Calculated properties

sulvanite-type copper tantalum telluride
functional: r²SCAN+rVV10
calculated direct band gap: 1.75 eV

cesium tungstate in R3m
functional: r2SCAN
mass density: 4.07 g/cm³
E_compound − E_competing phases: 77 meV per atom
E_coh: 5.26 eV/atom